Calculated properties

Calculations on a Pca2_1 HfO₂ (001) slab in vacuum (6 cation layers) (polar axis c, 1×2 cell, with 2 × (OH⁻ added on the positive face and H⁺ added on the negative face), doped with 2 Nd for Hf and 1 O vacancy per 52 Å² cell, dopants in the outermost cation layer at the polarization's negative face) with one-shot HSE06 on r2SCAN+rVV10 orbitals and geometries (remark: not checked against measurements) yield a solution energy (taking up hexagonal Nd2O3 and giving off monoclinic HfO2) of -0.681 eV per Nd.